Within HSE06 hybrid DFT, Mn on the Ir site (MnIr) in SrIrZn2 (R3m, #160) (1 out of 8) is found to have a N(E) within ~0.4 eV of EF of 0.386 states/eV per atom, an electron spin polarization in an energy window around EF of 1.21 %, a net μ_spin per cell of 4.264 Bohr magnetons and a maximum atom-resolved spin moment of 4.437 Bohr magnetons. Co4Ni3 (Immm) was studied in PET-OMat-S (machine-learned potential) (remark: without LO-TO splitting), where its highest phonon wavenumber at q = 0 (without LO–TO splitting) equals 266 1/cm. CoAu2CuSn4(11-20) surface (P3m1, #156) (slab thickness = 8.2 Å) was studied in r2SCAN meta-GGA, where its electron work function equals 4.53 eV. Cs2NaCrF6(110) surface (Fm-3m, #225) (slab thickness = 6.1 Å) was studied in r2SCAN meta-GGA, where its net magnetization equals 0.30 μB per atom. Within r2SCAN+D3(BJ), neutral Al on the Ga site (AlGa) (site 2 of 3) in InGa3Al2Sb6 (C2, #5) (calculated in a cell of 36 atoms) is found to have a calculated width of the largest electronic gap close to EF of 0.859 eV and a calculated E_LUMO − E_HOMO of 0.859 eV. Within mBEEF, Fe7GaAl4(10-10) surface (P-3m1, #164) (slab thickness = 7.0 Å) is found to have a calculated electronic band gap of 0.00 eV. Ta2NbCN2(11-20) surface (P3m1, #156) (slab thickness = 5.9 Å) was studied in r2SCAN+SOC, where its N(E) within ~0.2 eV of EF equals 0.525 states/eV per atom. Within DFT (PBEsol), P on the O site (PO) in pyrite IrO2 (1 out of 16) is found to have a N(E) within ~0.4 eV of EF of 0.581 states/eV per atom.